Simulation summary

Within rev-vdW-DF2, the reaction SiH<sub>4</sub>* → SiH<sub>3</sub>* + H* on Ir(211) precovered with 1.6 hfac per nm² (1.82 nm² cell, hfac: hexafluoroacetylacetonate) (remark: this method missed its lab check on clean surfaces' barriers; the saddle is mainly another motion than the bond's breaking; a reactant or product has no intact minimum) is found to have a TS energy vs. gas-phase reactant of -0.07 eV.
Within rev-vdW-DF2, the reaction Rh(acac)(cod)* → Rh(cod)* + acac* on Rh(111) precovered with 10.2 Si per nm² (1.57 nm² cell, acac: acetylacetonate, cod: 1,5-cyclooctadiene) (remark: this method missed its lab check on clean surfaces' barriers; only an estimate, as no saddle converged) is found to have a TS energy vs. gas-phase reactant of -3.38 eV.
the reaction Ru(CH2CHCH2)2(cod)* → Ru(CH2CHCH2)(cod)* + CH2CHCH2* on Ru(0001) precovered with 7.5 NH per nm² (1.59 nm² cell, cod: 1,5-cyclooctadiene) was studied in RPBE//rev-vdW-DF2 (remark: the layer has a lower arrangement that the search missed), where its TS energy vs. gas-phase reactant equals 2.18 eV.
the reaction Si3H8* → SiH3SiH2SiH2* + H* on Si-terminated NiSi2(111) precovered with 5.2 CH2CHCH2 per nm² (1.15 nm² cell) was studied in r2SCAN+rVV10//rev-vdW-DF2 (remark: the same calculation in rev-vdW-DF2 missed its lab check on clean surfaces' barriers; the layer has a lower arrangement that the search missed; the surface itself rearranges; the search may have missed a lower arrangement of the layer; the barrier may be too low, as DFT didn't follow the whole path), where its TS energy vs. gas-phase reactant equals 1.44 eV.
the reaction Ti(N(CH3)2)4* → Ti(CH3NCH2)(N(CH3)2)3* + H* on Si-terminated C54-TiSi2(111) precovered with 13.2 H per nm² (1.82 nm² cell) was studied in r2SCAN+rVV10//rev-vdW-DF2 (remark: the same calculation in rev-vdW-DF2 missed its lab check on clean surfaces' barriers; the layer has a lower arrangement that the search missed; the surface itself rearranges; counts from the reactant's rearranged layer; the search may have missed a lower arrangement of the layer; may include a further rebuilding of the surface; any barrier to entering the layer is left out), where its TS energy vs. gas-phase reactant equals -0.58 eV.
the reaction CH3CH2OH* → CH3CH2O* + H* on Mo(110) precovered with 10.7 CO per nm² (1.12 nm² cell) was studied in r2SCAN+rVV10//rev-vdW-DF2 (remark: the same calculation in rev-vdW-DF2 missed its lab check on clean surfaces' barriers; any barrier to entering the layer is left out), where its TS energy vs. gas-phase reactant equals -0.32 eV.
the reaction Al(N(CH3)2)3* → Al(N(CH3)2)2* + N(CH3)2* on Al-terminated θ-CuAl2(001) precovered with 2.2 hfac per nm² (1.83 nm² cell, hfac: hexafluoroacetylacetonate) was studied in RPBE//rev-vdW-DF2 (remark: the layer has a lower arrangement that the search missed; the surface itself rearranges; the layer rearranges into a higher form than its reference, and a lower one may exist; the search may have missed a lower arrangement of the layer), where its TS energy vs. gas-phase reactant equals 3.41 eV.
AlCl3* dissociation into AlCl2* and Cl* on Al-terminated Al3Ta(110) with 7.2 preadsorbed Br atoms per nm² (1.4 nm² cell) was studied in r2SCAN+rVV10//rev-vdW-DF2 (remark: the same calculation in rev-vdW-DF2 missed its lab check on clean surfaces' barriers; the layer has a lower arrangement that the search missed; the surface itself rearranges; may include a further rebuilding of the surface; any barrier to entering the layer is left out), where its TS energy vs. gas-phase reactant equals -0.34 eV.
the formation of SiH<sub>2</sub>N(CH<sub>3</sub>)<sub>2</sub>* and H* from SiH<sub>3</sub>N(CH<sub>3</sub>)<sub>2</sub>* on the Co/Si-terminated CoSi(100) slab with CH<sub>2</sub>CHCH<sub>2</sub> preadsorbed at a surface density of 3.4 nm⁻² (1.17 nm² cell) was studied in RPBE//rev-vdW-DF2 (remark: the barrier may be too high, as the path starts above the reactants' lowest state; the layer rearranges into a higher form than its reference, and a lower one may exist), where its TS energy vs. gas-phase reactant equals 1.49 eV and its transition-state energy relative to that on the clean surface, both referenced to the gas phase equals 2.21 eV.
the reaction SiH3N(CH3)2* → N(CH3)2* + SiH3* on Si-terminated CoSi2(111) precovered with 16.1 Si per nm² (1.12 nm² cell) was studied in RPBE//rev-vdW-DF2, where its TS energy vs. gas-phase reactant equals 0.74 eV.